## Pb2Ti3O8 (C2/m), +1% biaxial strain in the (010) plane
r²SCAN+rVV10 results
calculated E_g^dir: 2.212 eV